Simulation summary

At the optB86b-vdW level, a bilayer of SnSSe (S-Sn-Se from the bottom) on SnSSe (Se-Sn-S from the bottom) sliding from AcB CaB to AcB AbC stacking (sites lettered from the bottom, anions in capitals) (remark: not checked against measurements; sensitive to the choice of valence shells) shows a shear-type domain boundary energy (Frenkel-Kontorova) of 0.784 eV/nm, an energy per unit length of a tensile strain soliton (FK model) of 1.274 eV/nm and a tensile domain wall width (Frenkel-Kontorova model) of 5.20 nm. At the optB86b-vdW level, parallel bilayer MoSi₂N₄ sliding AbBcBbA BcCaCcB → AbBcBbA CaAbAaC (sites lettered from the bottom, anions in capitals) (at +4% biaxial strain, sites lettered from the bottom, anions in capitals) (remark: not checked against measurements) shows a shear-type domain boundary energy (Frenkel-Kontorova) of 1.670 eV/nm, an energy per unit length of a tensile strain soliton (FK model) of 2.668 eV/nm and a tensile domain wall width (Frenkel-Kontorova model) of 9.77 nm.